We ran r2SCAN+rVV10 on a C atom (in C3H7AlO; bonded to 3 H and C; one of 2 alike) of the adsorbed product of the step O-H* + O-AlMe(OiPr)* → (O)2Al(OiPr)* + CH4 (earlier: AlMe2(OiPr) monomer binds at O-H and loses Me as CH4) on hydroxylated monoclinic HfO2(-111) surface (2.3 terminal OH/nm², 2.3 bridging OH/nm²) (adsorbed at a surface density of 0.76 × 10¹⁴ per cm²) (remark: the product may have lower forms) and found that its interatomic distance between bonded C and H atoms is 1.09 angstrom, its bond length d(C-C) is 1.51 angstrom and its height along the surface normal, measured from the adsorbate-free slab's topmost heavy atom is 1.8 angstrom.